We ran r2SCAN with HSE06 band edges on B-site Si in monoclinic SrMgB$_2$O$_5$ (space group P2$_1$/c) (Wyck. 4e, frac. coords [0.36, 0.63, 0.12]) and found that its free-to-bound emission linewidth at 300 K (hole capture in charge state -1) is 0.96 eV. When a neutral Ge vacancy defect in cubic Ir$_3$Ge$_7$ (space group Im$\bar{3}$m) (under germanium-rich conditions, 12d position at fractional coordinates 0.25, 0, 0.5) is calculated with DFT (r2SCAN), the ΔE$_f$ is 0.14 eV. We ran DFT (r2SCAN) on a neutral B vacancy defect in monoclinic calcium pyroborate (Ca$_2$B$_2$O$_5$) (space group P2$_1$/c) (Wyckoff 4e, x = 0.34, y = 0.54, z = 0.34, boron-rich growth conditions) and found that its formation energy before relaxation is 11.02 eV and its change in net magnetic moment is 1 μ_B. We ran DFT (r2SCAN) on a chemically disordered alloy of Zn$_{0.125}$Mg$_{0.875}$TiO$_3$ (space group R$\bar{3}$) and found that its E$_{mix}$ is -0.4 meV per atom, its ΔH$_{mix}$/[x(1 − x)] is -0.017 eV per shared site, its D$_{calc}$ is 4.06 g/cm3 and its V/V$_{Vegard}$ − 1 is 0.0 %. We ran r2SCAN with HSE06 band edges on O-site F in orthorhombic Y$_2$TiO$_5$ (direct coordinates 0.49 0.25 0.11, Wyckoff symbol 4c) (remark: further charges may be stable) and found that its (0/+1) thermodynamic transition level above the valence band edge is 4.31 eV and its (0/+1) thermodynamic transition level below the conduction band edge is 0.88 eV. We ran DFT (r2SCAN) on the (010) surface of Ti4GeSi7 (space group P-1) (ending in GeSi3 over 4 Ti) and found that its specific surface energy is 1.61 J m⁻². We ran r2SCAN+U on a (102) slab of tetragonal Ca$_2$FeO$_3$Cl (space group P4/nmm) (O termination above Fe, Ca, O and O, from the bulk band edges) and found that its valence band maximum below the vacuum level is 4.83 eV. We ran hybrid DFT (HSE06) on a (01$\bar{1}$2) slab of rhombohedral Ba$_2$ZnTeO$_6$ (space group R$\bar{3}$m) (Ba termination above O, from the bulk band edges) and found that its electron affinity is 1.65 eV. When a (100) slab of tetragonal Sr$_2$CaMg (space group P4mm) (SrMg termination above SrCa) is calculated with DFT (r2SCAN), the work function is 2.81 eV. When a (100) slab of half-Heusler ZrPtSn (half a plane of Pt termination above ZrSn, from the bulk band edges) is calculated with hybrid DFT (HSE06), the valence band maximum below the vacuum level is 4.78 eV. When a chemically disordered alloy of NiAl$_{0.5}$Sc$_{0.5}$ (space group Pm$\bar{3}$m) is calculated with DFT (r2SCAN), the volume is 13.6 Å3/atom. When the (20-1) surface of Ba2BiSbO6 (space group C2/m) (ending in half a plane of Bi over BaO2, from the bulk band edges) is calculated with DFT (r2SCAN), the electron affinity is 1.21 eV. We ran DFT (r2SCAN) on the (110) surface of Sc4Co7Ge6 (space group Im-3m) (ending in half a plane of Co over Sc2CoGe2) and found that its work function is 3.95 eV. When the (110) surface of GaAl4Sb5 (space group Imm2) (ending in Ga over Sb and, on the other side, ending in Sb over Al, Sb, Al, Sb, Al, Sb and Al) is calculated with r2SCAN+rVV10, the surface energy γ̄ (mean of top and bottom surfaces) is 0.92 J m⁻² and the mean direction-averaged surface stress (tensile positive) is 1.4 N/m. We ran DFT (r2SCAN) on a (001) slab of orthorhombic Co$_5$Ge$_3$ (space group Cmmm) (Co$_3$Ge termination above Co$_2$Ge$_2$) and found that its work function is 4.85 eV. When the (001) surface of BiCuO2 (space group P21/m) (ending in O over Bi) is calculated with r2SCAN+rVV10, the half the trace of the surface stress tensor (tensile positive) is 0.3 N/m. We ran hybrid DFT (HSE06) on S-site F in cubic magnesium scandium sulfide (MgSc$_2$S$_4$) (space group Fd$\bar{3}$m) and found that its (0/+1) thermodynamic transition level above the valence band edge is 2.59 eV and its (0/+1) thermodynamic transition level below the conduction band edge is 0.04 eV. When Ga on Si's site next to Ge on Si's site in 4H-SiC (space group P63mc) is calculated with hybrid DFT (HSE06), the complex binding energy for $\mathrm{Ga_{Si}}$ (q = 0) + $\mathrm{Ge_{Si}}$ (q = 0) → ($\mathrm{Ga_{Si}}$–$\mathrm{Ge_{Si}}$) (q = 0) (energy released on pairing) is -0.04 eV and the complex binding energy for $\mathrm{Ga_{Si}}$ (q = -1) + $\mathrm{Ge_{Si}}$ (q = 0) → ($\mathrm{Ga_{Si}}$–$\mathrm{Ge_{Si}}$) (q = -1) (energy released on pairing) is -0.05 eV. We ran r2SCAN with HSE06 band edges on O-site Cl in monoclinic lutetium oxyorthosilicate (Lu$_2$SiO$_5$) (space group P2$_1$/c) (Wyck. 4e, frac. coords [0.29, 0.06, 0.3]) and found that its (-1/+1) thermodynamic transition level above the valence band edge is 4.91 eV and its (-1/+1) thermodynamic transition level below the conduction band edge is 1.44 eV. When interstitial O in triclinic Ag$_2$VO$_2$(AsO$_4$) (space group P$\bar{1}$) is calculated with hybrid DFT (HSE06) (remark: further charges may be stable), the (0/+1) thermodynamic transition level above the valence band edge is 0.52 eV, the (0/+1) thermodynamic transition level below the conduction band edge is 2.39 eV, the (-2/0) thermodynamic transition level above the valence band edge is 1.84 eV and the (-2/0) thermodynamic transition level below the conduction band edge is 1.06 eV. We ran DFT (r2SCAN) on Ar diffusing interstitially in bixbyite yttria (neutral) (remark: this method missed its lab check) and found that its migration energy barrier for 3D percolation is 1.82 eV. When Cd-site Li in tetragonal MgCdSn$_2$As$_4$ (space group I$\bar{4}$) (in the growth limit that most favours this defect) is calculated with r2SCAN+rVV10 with HSE06 band edges, the defect formation energy E^f for a mid-gap Fermi level is 0.55 eV. When interstitial Ga in rhombohedral Sc$_3$GaO$_6$ (space group R$\bar{3}$) (in the growth limit that most favours this defect) is calculated with r2SCAN with HSE06 band edges (remark: further charges may be stable), the defect formation energy E^f for a mid-gap Fermi level is 3.07 eV. We ran DFT (r2SCAN) on the orthorhombic MnCr2Mo3B4 (0 1 0) surface (space group #38) (terminated by a half layer of B, with MoMnB2 beneath) and found that its work function is 5.13 eV. We ran r2SCAN+rVV10 with HSE06 band edges on Hg-site Li in orthorhombic CuHg$_2$AlTe$_4$ (space group Pmn2$_1$) (in the growth limit that most favours this defect) and found that its E$_{form}$ at the VBM (q = 0) is 0.46 eV and its E$_{form}$ at the VBM (q = -1) is 0.49 eV. When a (01$\bar{1}$2) slab of rhombohedral FeTi$_2$(PO$_4$)$_3$ (space group R$\bar{3}$c) (half a plane of Fe termination above O) is calculated with DFT (r2SCAN), the work function is 5.16 eV. When Ga-site Mg in orthorhombic InGa$_2$N$_3$ (space group Cmc2$_1$) is calculated with r2SCAN with HSE06 band edges (remark: further charges may be stable), the (-1/0) thermodynamic transition level above the valence band edge is 0.14 eV and the (-1/0) thermodynamic transition level below the conduction band edge is 2.03 eV. We ran DFT (r2SCAN) on a (01$\bar{1}$2) slab of trigonal thallium aluminum sulfate (TlAl(SO$_4$)$_2$) (space group P$\bar{3}$m1) (O termination above O, S, 2 O, O, TlAl, O and S) and found that its theoretical surface band gap is 5.19 eV. We ran DFT (r2SCAN) on a dilute Mn dopant in tetragonal Ti$_2$In$_5$ (space group P4/mbm) (remark: it replaces Ti; with a chemical potential of -0.88 eV for the replaced atom) and found that its impurity solution energy relative to its pure element is -0.03 eV. We ran DFT (r2SCAN) on the S-S pair ($\mathrm{S_{P}}$–$\mathrm{S_{P}}$) in zinc blende indium phosphide (space group F$\bar{4}$3m) and found that its energy of the lowest-lying structure found with net charge +2 and pair distance 5.91 Å, referenced to the closest pair is -0.09 eV. We ran DFT (r2SCAN) on a (110) slab of marcasite-type ruthenium diantimonide (Sb termination above Sb and 2 Ru) and found that its theoretical surface band gap is 0.00 eV. We ran r2SCAN+rVV10 with HSE06 band edges on F on Se's site in Cu2CdGeTe2Se2 (space group C2) (in the growth that favours it most) and found that its E$_{form}$ at the VBM (q = +1) is 1.18 eV and its E$_{form}$ at the VBM (q = -1) is 1.92 eV.